Calculated properties

| Compound | Symmetry | System | Method | Result |
|---|---|---|---|---|
| NiCo3Si8 | R-3m | under uniaxial strain of -3% in the [1-100] direction | WC | DOS within ~0.4 eV of EF 0.274 states/eV per atom |
| Fe2MnNi3B6 | Amm2 | - | DFT (PBE) | DOS within ~0.4 eV of EF 0.448 states/eV per atom; spin polarization P close to the Fermi level 3.75 %; max. atomic spin moment ms 1.012 μB |
| Mn2Ti | P63/mmc | - | DFT (LDA) | DOS within ~0.4 eV of EF 1.364 states/eV per atom |
| tetragonal Mo5Si3 | I4/mcm | - | DFT (LDA) | DOS within ~0.4 eV of EF 0.895 states/eV per atom |
| Co8MoNbTa2 | P3m1 | under uniaxial strain of +1.6% in the [0001] direction | DFT (PBE) | DOS within ~0.4 eV of EF 1.503 states/eV per atom; spin polarization P close to the Fermi level -12.33 %; max. atomic spin moment ms 1.104 μB; elastic strain energy 3.004 meV atom⁻¹; σ (uniaxial, tension positive) 4.672 GPa |
| B6N5Sb | Cm | - | DFT (LDA) | DOS within ~0.4 eV of EF 0.074 states/eV per atom |
| V3Ga3As8 | P-6 | - | r2SCAN+rVV10 | DOS within ~0.4 eV of EF 0.433 states/eV per atom; spin polarization P close to the Fermi level 46.01 %; max. atomic spin moment ms 0.604 μB |
| ordered Hf0.125Ti0.875Si | Pmmm | - | DFT (PBE) | DOS within ~0.4 eV of EF 0.578 states/eV per atom |
| IrRu2HfO8 | Pmmm | +4.5% biaxial strain in (100), no Poisson relaxation | DFT (r2SCAN) | DOS within ~0.4 eV of EF 0.617 states/eV per atom |
| MoTiN2 | P3m1 | +2.4% biaxial strain parallel to (0001) | DFT (LDA) | DOS within ~0.4 eV of EF 0.479 states/eV per atom |
| Ni3CoSi8 | Cmmm | +3% biaxial strain in (001), no Poisson relaxation | DFT (PBE) | DOS within ~0.4 eV of EF 0.262 states/eV per atom; elastic strain energy 24.47 meV atom⁻¹; direction-averaged in-plane stress σip (positive for tension) 9.240 GPa |
| Pt3TiSSe7 | Pm | under uniaxial strain of +1.6% in the [010] direction | r2SCAN+D3(BJ) | DOS within ~0.4 eV of EF 0.176 states/eV per atom; elastic strain energy 2.150 meV atom⁻¹; σ (uniaxial, tension positive) 1.980 GPa |